First-principles data

## TaNb3Bi4 in Pmm2, [001] axis strained uniaxially by +2%
PBE results
volume: 23.5 Å^3/atom

## Ge3SiO8 in C2/m, -0.8% uniaxial strain along [001]
PET-OMAD-S+D3(BJ) (machine-learned potential) results
volume: 8.9 Å^3/atom

## In3Se2S in Cm, (100)-plane biaxial strain: -1%
PBE+D3(BJ) results
volume: 27.9 Å^3/atom

## SiGeN2O in Cc, [100] axis strained uniaxially by +2%
PET-MAD-S 1.6+D3(BJ) (machine-learned potential) results
volume: 12.8 Å^3/atom